Formula; Space group; Case; Functional; Remark; Formation enthalpy [eV per atom]
tetragonal Fe2PtNiN; P4/mmm, no. 123; -; r2SCAN; -; -0.2
rhombohedral Li2MgC2O6; R-3, no. 148; -; r2SCAN; -; -2.1
Ga3B5N6As2; Pmm2; -; r²SCAN+D3(BJ); -; -0.1
tetragonal Ni5AgSe; P4/mmm, no. 123; -; optB88-vdW; doubtful: it includes the strain energy of another functional's geometry; 0.1
triclinic CuClI; P1, no. 1; ordering with P1 symmetry, 50% of pairs unlike; TM; doubtful: it includes the strain energy of another functional's geometry; -0.4
orthorhombic AgSn2Te3; Immm, no. 71; -; PET-OMat-S (machine-learned potential); -; -0.2
orthorhombic MgAl2Se4; Ima2, no. 46; Ima2 site ordering; PBEsol; -; -0.9
trigonal Hf4ZrSSe9; P3m1, no. 156; -; HSE06+D3(BJ); -; -1.6